Crystal	Case	Theory	Remark	min. E_seg, E(most stable segregation site) − E(most stable site in bulk Al) [eV]
titanium at the Σ19 (331)[11̄0] symmetric tilt grain boundary in fcc aluminum	1.15 at/nm² of solute	DFT-r2SCAN	this method missed its lab check	-0.08